Crystal  Space group  Theory  Reflection dip wavelength λ_dip [nm]  Reflectivity at the dip wavelength [%]
CaAu  Cmcm  DFT (r2SCAN)  530  37
Sr2Pt2Bi  C2/c, monoclinic  r2SCAN+rVV10  690  42
BaIr6Al12  R-3m  DFT (r2SCAN)  690  32
SrAu3Ga4  P4/mmm, tetragonal  DFT (r2SCAN)  670  68
Mg2Rh4Zn2B  I4/mmm, tetragonal  DFT (r2SCAN)  510  44
Ti2Ir3Zn  P4/mmm  DFT (r2SCAN)  580  50
TiPt3Al2  P-3m1, trigonal  DFT (r2SCAN)  390  35
Sc3PtCu2In3  P-62m, hexagonal  DFT (r2SCAN)  410  39
La2MgPd3Zn4  P-4m2, tetragonal  DFT (r2SCAN)  400  44
La5YAg6  Cmmm, orthorhombic  DFT (r2SCAN)  570  45
MgAgSn  I4/mmm, tetragonal  DFT (r2SCAN)  490  74
ErPdSi  Pmmn, orthorhombic  DFT (r2SCAN)  480  44
MgAg9Al2  P4/mmm, tetragonal  DFT (r2SCAN)  440  53
AgAuCd2  Fm-3m, cubic  DFT (r2SCAN)  620  61
NaCu3Ru4O12  Im-3  r2SCAN+U  550  26
Sr2Ag2Au4Al  I4/mmm, tetragonal  DFT (r2SCAN)  630  61
TaRuIrGa  I-4m2, tetragonal  DFT (r2SCAN)  740  46
Sc4PSe3  I4/mmm, tetragonal  DFT (r2SCAN)  550  12
LaRuGeO  P4/nmm  r2SCAN+rVV10  700  22
BaZn2  C2/m, monoclinic  DFT (r2SCAN)  520  51
Ni2RhSn4  R-3m  DFT (r2SCAN)  670  51
Mg8Ir2Pd  Immm  DFT (r2SCAN)  430  49
YPd6In  P4/mmm, tetragonal  DFT (r2SCAN)  730  52
Co2MoGa  P4/mmm, tetragonal  DFT (r2SCAN)  550  51